Calculated properties

Compound & Symmetry & Functional & Result \\
\hline
Sc₂NbRu₃ & Cmmm, orthorhombic & r2SCAN meta-GGA & shortest Nb–Ru bond length 2.69 Å; shortest Sc–Ru bond length 2.73 Å \\
Eu₂IrGa₃ & P6₃/mmc, hexagonal & r2SCAN meta-GGA & shortest Ir–Ga bond length 2.66 Å; shortest Eu–Ga bond length 3.12 Å \\
Y₆GeAs₂Te₃ & C2/m, monoclinic & r2SCAN+rVV10 & shortest Y–Ge bond length 2.86 Å; shortest Y–As bond length 2.88 Å; shortest Y–Te bond length 3.12 Å \\
CsBeAsO₄ & Pna2₁, orthorhombic & r2SCAN meta-GGA & shortest Be–O bond length 1.63 Å; shortest As–O bond length 1.67 Å; shortest Cs–O bond length 3.03 Å \\
Mg8Ir2Bi & Cm & r2SCAN meta-GGA & shortest Mg–Ir bond length 2.68 Å; shortest Mg–Mg distance 2.76 Å; shortest Mg–Bi bond length 2.88 Å \\
C15 erbium dialuminide & - & r2SCAN meta-GGA & shortest Al–Al distance 2.75 Å; shortest Er–Al bond length 3.23 Å \\
Sc4C2P & Cmcm & r2SCAN meta-GGA & shortest Sc–C bond length 2.24 Å; shortest Sc–P bond length 2.60 Å \\
NdRhIn₅ & P4/mmm, tetragonal & r2SCAN meta-GGA & shortest Rh–In bond length 2.75 Å; shortest In–In distance 2.94 Å; shortest Nd–In bond length 3.28 Å \\
BaY₂Cl₈ & C2/c, monoclinic & r2SCAN+rVV10 & shortest Y–Cl bond length 2.53 Å; shortest Ba–Cl bond length 3.03 Å \\
C₁₉H₁₁F₃FeO₄ & P1̄, triclinic & r2SCAN+rVV10 & shortest H–C bond length 1.08 Å; shortest C–O bond length 1.14 Å; shortest C–F bond length 1.34 Å; shortest C–C distance 1.39 Å; shortest Fe–C bond length 1.75 Å \\
Ta₂CrRu & P4/mmm, tetragonal & r2SCAN meta-GGA & shortest Ta–Cr bond length 2.66 Å; shortest Ta–Ru bond length 2.74 Å \\
VWMn4 & F-43m & r2SCAN meta-GGA & shortest Mn–Mn distance 2.37 Å; shortest V–Mn bond length 2.79 Å; shortest W–Mn bond length 2.79 Å \\
Ba₈Bi₄Zr₃O₂₄ & I4/mmm, tetragonal & r2SCAN meta-GGA & shortest Bi–O bond length 2.00 Å; shortest Zr–O bond length 2.08 Å; shortest Ba–O bond length 2.82 Å \\
Ca3Zn2In & Cmmm & r2SCAN meta-GGA & shortest Ca–Zn bond length 3.17 Å; shortest Ca–In bond length 3.22 Å \\
C₁₄H₁₃CuN₃OS & P1̄, triclinic & r2SCAN+rVV10 & shortest N–Cu bond length 1.91 Å \\
RbCl₃ & Pnma, orthorhombic & r2SCAN+rVV10 & shortest Cl–Cl distance 2.19 Å; shortest Rb–Cl bond length 3.20 Å \\
Na₃Ba(O₂)₄ & I4/mmm, tetragonal & r2SCAN meta-GGA & shortest O–O distance 1.37 Å; shortest Na–O bond length 2.35 Å; shortest Ba–O bond length 2.74 Å \\
Nb₂V₃Ga & P6₃/mmc, hexagonal & r2SCAN meta-GGA & shortest V–V distance 2.38 Å; shortest V–Ga bond length 2.61 Å; shortest Nb–Ga bond length 2.88 Å \\
FrAu3S2 & P-3m1 & r2SCAN+rVV10 & shortest Au–S bond length 2.33 Å; shortest Fr–S bond length 3.79 Å \\
Sc₆Sn₂CO & Fm3̄m, cubic & r2SCAN meta-GGA & shortest Sc–C bond length 2.22 Å; shortest Sc–O bond length 2.26 Å; shortest Sc–Sn bond length 3.17 Å \\
ordered ScMg₀.₅Zn₁.₅ & P3̄m1, trigonal & r2SCAN meta-GGA & shortest Sc–Zn bond length 2.79 Å; shortest Mg–Zn bond length 2.87 Å \\
HfTi₅C₅ & C2/m, monoclinic & r2SCAN meta-GGA & shortest Ti–C bond length 2.04 Å; shortest Hf–C bond length 2.20 Å \\
SrZn6Al4 & P-6m2 & r2SCAN meta-GGA & shortest Zn–Al bond length 2.58 Å; shortest Sr–Zn bond length 3.37 Å \\
C9H11Cd2NO13 & P-1 & r2SCAN+rVV10 & shortest H–O bond length 0.98 Å; shortest H–C bond length 1.08 Å; shortest C–O bond length 1.25 Å; shortest N–C bond length 1.33 Å; shortest C–C distance 1.39 Å; shortest Cd–O bond length 2.26 Å \\
HfNb₃C₄ & Pm3̄m, cubic & r2SCAN meta-GGA & shortest Hf–C bond length 2.26 Å; shortest Nb–C bond length 2.26 Å \\
La₂Pd₂Sn & P4/mbm, tetragonal & r2SCAN meta-GGA & shortest Pd–Pd distance 2.82 Å; shortest La–Pd bond length 2.94 Å; shortest Pd–Sn bond length 3.12 Å \\
Mg₂GaVO₆ & R3, rhombohedral & r2SCAN meta-GGA & shortest V–O bond length 1.75 Å; shortest Ga–O bond length 1.84 Å; shortest Mg–O bond length 2.00 Å \\
tungsten tetrachloride (WCl₄) & P1̄, triclinic & r2SCAN+U+rVV10 & shortest W–Cl bond length 2.31 Å \\
CaLaAuSi₃ & Fmmm, orthorhombic & r2SCAN meta-GGA & shortest Si–Si distance 2.34 Å; shortest Au–Si bond length 2.42 Å; shortest Ca–Si bond length 3.22 Å; shortest La–Si bond length 3.27 Å \\
TlPdScCl₆ & P312, trigonal & r2SCAN+rVV10 & shortest Sc–Cl bond length 2.49 Å; shortest Pd–Cl bond length 2.52 Å; shortest Tl–Cl bond length 3.13 Å \\
Y₆Pd₅Pt & Cmmm, orthorhombic & r2SCAN meta-GGA & shortest Y–Pd bond length 3.00 Å; shortest Y–Pt bond length 3.01 Å \\
Ba12Pd6Ag & Im-3 & r2SCAN meta-GGA & shortest Pd–Pd distance 2.75 Å; shortest Ba–Pd bond length 3.13 Å; shortest Ba–Ag bond length 4.18 Å \\